First-principles data

Calculations on rhombohedral PdNa5Sb2 [#166] with r2SCAN yield an average volume per atom of 26.5 Å³ per atom. With PBEsol, we obtain for Cs2SrSiO4 [P21/m] an average volume per atom of 19.4 Å³ per atom.